With MACE-MPA-0+D3(BJ) (machine-learned potential), we obtain for SiSe2 (P21/c) a highest phonon frequency at q = 0 for the cell used in the calculation of 417.2 1/cm.